Computed values

Crystal, Theory, Remark, Result
single Ag atom adsorbed on Nb(110), DFT-PBEsol, the same calculation in r2SCAN+rVV10 missed its lab check on barriers, hopping diffusion barrier in the easiest direction 0.250 eV
a single Cu adatom on Pt(100), RPBE, the same calculation in r2SCAN+rVV10 missed its lab check on barriers, hopping diffusion barrier in the easiest direction 0.673 eV; barrier for exchange with a surface atom 0.656 eV
single Si atom adsorbed on Rh(111), DFT-PBEsol, the same calculation in r2SCAN+rVV10 missed its lab check on barriers, hopping diffusion barrier in the easiest direction 0.319 eV
single Mn atom adsorbed on the Cu(111) surface at a biaxial tensile strain of 3%, RPBE, not checked against measurements, hopping diffusion barrier in the easiest direction 0.028 eV
single Ni atom adsorbed on Mo(110) at a biaxial strain of −3%, DFT-PBEsol, not checked against measurements, hopping diffusion barrier in the easiest direction 0.441 eV
"isolated Zr atom on pristine W2N(001) (tetragonal, prototype β-Mo2N)", rev-vdW-DF2, "the same calculation in r2SCAN+rVV10 missed its lab check on barriers; the surface is metastable, as it has a lower form", hopping diffusion barrier in the easiest direction 0.940 eV
single N adatom supported on a MoTe2 monolayer sheet, rev-vdW-DF2, "the same calculation in r2SCAN+rVV10 missed its lab check on barriers; the adatom is metastable, as it's lower once it enters or rearranges the surface; it may sink or react before it hops; the saddle lies beneath the surface", hopping diffusion barrier in the easiest direction 1.300 eV
single N adatom supported on a MoSe2 monolayer sheet, DFT-PBEsol, "the same calculation in r2SCAN+rVV10 missed its lab check on barriers; the adatom is metastable, as it's lower once it enters or rearranges the surface; it may sink or react before it hops", hopping diffusion barrier in the easiest direction 1.534 eV
a single Na adatom on W(100), r2SCAN+rVV10, this method missed its lab check on barriers; the slab's magnetism may be an artefact, hopping diffusion barrier in the easiest direction 0.122 eV
a single Bi adatom on monolayer 1T-ZrS2, HSE06//r2SCAN+rVV10, the same calculation in r2SCAN+rVV10 missed its lab check on barriers, hopping diffusion barrier in the easiest direction 0.267 eV
a single F adatom on bare ZrN(100), r2SCAN+rVV10, this method missed its lab check on barriers; the program warned about an electronic state, hopping diffusion barrier in the easiest direction 0.564 eV
single Cu adatom on the Al(111) surface alloy with 25 at.% Sn in the outermost layer, r2SCAN+rVV10 in VASP, "not checked against measurements; the adatom is metastable, as it's lower once it enters or rearranges the surface; the added element's arrangement is assumed", hopping diffusion barrier in the easiest direction 0.624 eV
single Bi atom adsorbed on clean GaAs(110), rev-vdW-DF2, the same calculation in r2SCAN+rVV10 missed its lab check on barriers, hopping diffusion barrier in the easiest direction 0.325 eV; hopping diffusion barrier in the second easiest direction 1.219 eV
single Pt atom adsorbed on Ti(0001) at a biaxial strain of −1.5%, RPBE, not checked against measurements, hopping diffusion barrier in the easiest direction 0.236 eV
single Co adatom on the Ta(110) surface alloy with 25 at.% Pd in the outermost layer, DFT-PBEsol, not checked against measurements; functionals disagree on its spin; the added element's arrangement is assumed, hopping diffusion barrier in the easiest direction 0.805 eV; barrier for exchange with a surface atom 0.671 eV
a single Bi adatom on bare GaN(10-10), HSE06//r2SCAN+rVV10, the same calculation in r2SCAN+rVV10 missed its lab check on barriers; assumes that the spin changes freely along the path, hopping diffusion barrier in the easiest direction 0.871 eV; hopping diffusion barrier in the second easiest direction 1.472 eV